First-principles data

aluminium nitride, nitrogen-on-aluminum antisite defect (NAl), charge -1, spin 1/2, about Cs symmetry, nucleus: N with 4 Al at 1.80 to 2.22 Å, 2.7 Å from the atom with the most spin by PBEsol on HSE06 geometries => isotropic hyperfine parameter A_iso of ¹⁴N 2.55 MHz, ¹⁴N anisotropic hyperfine constant b (A∥ = a + 2b) 2.15 MHz, e²Qq/h (¹⁴N) -0.22 MHz, net unpaired spin inside the atomic Voronoi polyhedron 0.039 electrons
beta-trisilicon tetranitride (space group #176), manganese replacing silicon (MnSi), charge -1, spin 2, about Cs symmetry, nucleus: N with 2 Si at 1.69 Å and 1 Mn at 1.89 Å, 1.89 Å from the atom with the most spin by r2SCAN on HSE06 geometries (remark: in a test radical the isotropic part was over 25% off the all-electron value) => isotropic hyperfine parameter A_iso of ¹⁴N 0.51 MHz, ¹⁴N anisotropic hyperfine constant b (A∥ = a + 2b) 1.02 MHz